Within r²SCAN+rVV10, the reaction TaCl5 → TaCl4* + Cl* at a full inhibitor layer of butanethiol (bound by BuSH → C4H9* + S* + ½ H2; 2.7 per nm²) on clean tungsten (110) surface (supercell area of 1.48 nm²) (remark: the inhibitors move aside, over an unknown barrier) is found to have a reacting Ta-Cl distance at the transition state of 3.20 Å, a reacting Ta-W distance at the transition state of 3.13 Å and a reacting Cl-W distance at the transition state of 2.39 Å.
The reaction TaCl5 → TaCl4* + Cl* at a full inhibitor layer of butanethiol (bound by BuSH → C4H9S* + ½ H2; 6.1 per nm²), less one molecule per cell, on clean copper (111) surface (supercell area of 1.48 nm²) was studied in r²SCAN+rVV10, where its reacting Ta-Cl distance at the transition state equals 3.17 Å and its reacting Cl-Cu distance at the transition state equals 2.37 Å.